DFT results

[r²SCAN+rVV10] short-circuited W(110)/ZrO2(001)/W(110) capacitor with a polar Pca2_1 film, 8 cation planes thick, bcc W strained to fit the film, abrupt single-domain model, polarization counted from cubic fluorite, with 1/2 F added for each outermost cation at its top interface, polarized away from the top interface, planes counted from the interface that the polarization points away from (remark: not checked against measurements): polar cation–anion off-centring along the film normal in cation layer 2 = 0.30 Å, polar cation–anion off-centring along the film normal in cation layer 3 = 0.32 Å, polar cation–anion off-centring along the film normal in cation layer 4 = 0.32 Å, polar cation–anion off-centring along the film normal in cation layer 5 = 0.32 Å, polar cation–anion off-centring along the film normal in cation layer 6 = 0.33 Å, polar cation–anion off-centring along the film normal in cation layer 7 = 0.33 Å